polar orthorhombic (Pca21) HfO2, (111) film at +1% biaxial strain by LDA (remark: not checked against measurements) => a-axis lattice parameter 5.206 Å, b-axis lattice parameter 4.997 Å, c 5.013 Å